Simulation summary

At the PBE+D3 level, Ca2OF2 (Cmmm, #65) (at 1.5 GPa) shows a m_e* of 0.62 m₀.
According to PBE, ZrVN2 (P4/mmm, #123) (on the lattice of ZrTiN2) has a calculated bandgap energy of 0.0 eV.